Computed values

crystal	case	theory	remark	result
non-crystalline In–Ga–Zn oxide with [In]:[Ga]:[Zn] = 1:2:1	O atom (bonded to 2 In and 1 Zn; 3.02 Å from the defect) at an O vacancy holding one H (charge -1; as H on metal; the missing O was bonded to 1 In and 2 Ga; nearest metals Ga at 1.9 Å, In at 2.0 Å, Ga at 2.5 Å, Zn at 2.7 Å and In at 3.1 Å)	HSE06 on r2SCAN geometries	such values missed their lab check; a learned potential made the glass; metals trap two of the electrons, and in HSE06 such forms are almost never as stable as charge +1; includes a lasting rearrangement of the glass	quadrupole coupling C_Q of ¹⁷O 6.23 MHz
amorphous gallium zinc oxide with an atomic Ga:Zn ratio of 5:1	O atom (bonded to 3 Ga; 3.45 Å from the defect) at an O vacancy (charge 0; the missing O was bonded to 3 Ga; nearest metals Ga at 1.5 Å, Ga at 1.6 Å, Ga at 2.3 Å, Ga at 3.4 Å and Ga at 3.4 Å)	HSE06 on r2SCAN geometries	such values missed their lab check; a learned potential made the glass	quadrupole coupling C_Q of ¹⁷O 3.57 MHz
non-crystalline In–Ga–Zn oxide with [In]:[Ga]:[Zn] = 1:3:2	O atom (bonded to 1 In and 2 Ga; to 1 In, 2 Ga and 1 Zn without the defect; 2.48 Å from the defect) at an O vacancy holding one H (charge -1; as H on metal; the missing O was bonded to 2 Ga and 2 Zn; nearest metals Ga at 1.8 Å, Zn at 2.2 Å, Ga at 2.4 Å, Zn at 3.3 Å and Ga at 3.6 Å)	r²SCAN	such values missed their lab check; a learned potential made the glass; metals trap two of the electrons, and in HSE06 such forms are almost never as stable as charge +1	quadrupole coupling C_Q of ¹⁷O 4.91 MHz; field-gradient asymmetry η 0.83
amorphous In-Zn oxide (In:Zn = 1:2)	O atom (bonded to 3 In and 1 Zn; 3.93 Å from the defect) at an O vacancy (charge 0; the missing O was bonded to 4 Zn; nearest metals Zn at 1.6 Å, Zn at 1.7 Å, Zn at 1.8 Å, Zn at 2.4 Å and Zn at 3.4 Å)	r²SCAN	such values missed their lab check; a learned potential made the glass	quadrupole coupling C_Q of ¹⁷O -1.92 MHz; field-gradient asymmetry η 0.81
amorphous gallium zinc oxide with an atomic Ga:Zn ratio of 2:1	O atom (bonded to 2 Ga and 1 Zn; 3.89 Å from the defect) at interstitial H (charge +1; as a hydroxyl; nearest metals Ga at 2.4 Å, Ga at 2.6 Å, Zn at 2.6 Å, Ga at 2.6 Å and Zn at 3.2 Å)	r²SCAN	such values missed their lab check; a learned potential made the glass	quadrupole coupling C_Q of ¹⁷O 4.39 MHz; field-gradient asymmetry η 0.67
amorphous indium gallium oxide with an atomic In:Ga ratio of 2:1	O atom (bonded to 3 In and 1 Ga; 3.77 Å from the defect) at an O vacancy holding one H (charge +1; as H on metal; the missing O was bonded to 2 In and 1 Ga; nearest metals In at 1.9 Å, Ga at 2.0 Å, In at 2.5 Å, In at 3.4 Å and In at 3.4 Å)	HSE06 on r2SCAN geometries	such values missed their lab check; a learned potential made the glass	quadrupole coupling C_Q of ¹⁷O -2.28 MHz
amorphous gallium zinc oxide with an atomic Ga:Zn ratio of 1:1	O atom (bonded to 2 Ga and 1 Zn at 1.81 to 1.97 Å), sample 5, generated by quenching, no defect introduced	LAK on r2SCAN geometries	such values missed their lab check; a learned potential made the glass	quadrupole coupling C_Q of ¹⁷O 3.68 MHz
non-crystalline In–Ga–Zn oxide with [In]:[Ga]:[Zn] = 2:3:1	O atom (bonded to 2 In and 2 Zn; 3.08 Å from the defect) at an O vacancy with one H 2.5 Å away (charge -1; as H on metal; the missing O was bonded to 2 Ga and 1 Zn; the metals nearest to the vacant site are Ga at 1.4 Å, Zn at 1.6 Å, Ga at 2.9 Å, Ga at 3.4 Å and Zn at 3.4 Å)	LAK on r2SCAN geometries	such values missed their lab check; a learned potential made the glass; metals trap two of the electrons, and in HSE06 such forms are almost never as stable as charge +1; the sign means little, as η is near 1	quadrupole coupling C_Q of ¹⁷O -1.42 MHz
amorphous indium gallium oxide with an atomic In:Ga ratio of 3:1	O atom (bonded to 3 In and 1 Ga at 1.92 to 2.33 Å), sample 6, generated by quenching, no defect introduced	r2SCAN with semicore states	such values missed their lab check; a learned potential made the glass; the sign means little, as η is near 1	quadrupole coupling C_Q of ¹⁷O -1.37 MHz
a-InGaZnO4 (cooling rate 270 K/ps)	O atom (bonded to 2 Ga; 3.70 Å from the defect) at an O vacancy with one H 2.7 Å away (charge -1; as H on metal; the missing O was bonded to 1 In, 1 Ga and 1 Zn; the metals nearest to the vacant site are In at 1.3 Å, Ga at 1.6 Å, Zn at 2.7 Å, In at 3.1 Å and Ga at 3.4 Å)	HSE06 on r2SCAN geometries	such values missed their lab check; a learned potential made the glass; metals trap two of the electrons, and in HSE06 such forms are almost never as stable as charge +1	quadrupole coupling C_Q of ¹⁷O -5.57 MHz
amorphous In-Ga-Zn oxide (In:Ga:Zn = 5:1:6)	O atom (bonded to 3 In; 3.08 Å from the defect) at an O vacancy (charge 0; the missing O was bonded to 2 In and 2 Zn; nearest metals In at 1.7 Å, Zn at 1.7 Å, In at 2.4 Å, Zn at 2.7 Å and Zn at 3.1 Å)	HSE06 on r2SCAN geometries	such values missed their lab check; a learned potential made the glass	quadrupole coupling C_Q of ¹⁷O 4.67 MHz
non-crystalline In–Ga–Zn oxide with [In]:[Ga]:[Zn] = 3:1:2	O atom (bonded to 1 In and 3 Zn; 3.30 Å from the defect) at an O vacancy with one H 4.4 Å away (charge -1; as H on metal; the missing O was bonded to 3 In; the metals nearest to the vacant site are In at 1.5 Å, In at 2.2 Å, Ga at 2.5 Å, In at 2.7 Å and In at 3.5 Å)	r²SCAN	such values missed their lab check; a learned potential made the glass; it may ionize in a larger cell; metals trap two of the electrons, and in HSE06 such forms are almost never as stable as charge +1; includes a lasting rearrangement of the glass	quadrupole coupling C_Q of ¹⁷O 2.15 MHz; field-gradient asymmetry η 0.36
non-crystalline In–Ga–Zn oxide with [In]:[Ga]:[Zn] = 10:1:1	O atom (bonded to 3 In; 3.35 Å from the defect) at interstitial H (charge -1; as H on metal; nearest metals In at 1.9 Å, In at 2.0 Å, Zn at 2.5 Å, In at 3.0 Å and In at 3.6 Å)	HSE06 on r2SCAN geometries	such values missed their lab check; a learned potential made the glass; usually not the lowest form at this charge	quadrupole coupling C_Q of ¹⁷O 5.35 MHz
amorphous In2O3	O atom (bonded to 4 In at 2.06 to 2.37 Å), defect-free, quenched sample 6	r2SCAN with semicore states	such values missed their lab check; a learned potential made the glass	quadrupole coupling C_Q of ¹⁷O 2.12 MHz
amorphous gallium zinc oxide with an atomic Ga:Zn ratio of 1:2	O atom (neighbours Ga at 1.83 Å (which has 5 O), Zn at 1.86 Å (4 O), Zn at 2.01 Å (4 O); 2.68 Å from the defect) at an O vacancy holding one H (charge -1; as H on metal; the missing O was bonded to 4 Zn; nearest metals Zn at 1.7 Å, Zn at 2.0 Å, Zn at 2.3 Å, Zn at 2.7 Å and Zn at 3.3 Å)	HSE06 on r2SCAN geometries	such values missed their lab check; a learned potential made the glass; it may ionize in a larger cell; metals trap two of the electrons, and in HSE06 such forms are almost never as stable as charge +1; includes a lasting rearrangement of the glass	quadrupole coupling C_Q of ¹⁷O -2.94 MHz; field-gradient asymmetry η 0.85
amorphous In-Ga-Zn oxide (In:Ga:Zn = 3:1:1)	O atom (bonded to 2 In and 1 Ga; 2.91 Å from the defect) at interstitial H (charge +1; as a hydroxyl; nearest metals Zn at 2.2 Å, In at 2.4 Å, In at 2.6 Å, Ga at 2.6 Å and In at 2.9 Å)	HSE06 on r2SCAN geometries	such values missed their lab check; a learned potential made the glass	quadrupole coupling C_Q of ¹⁷O 4.12 MHz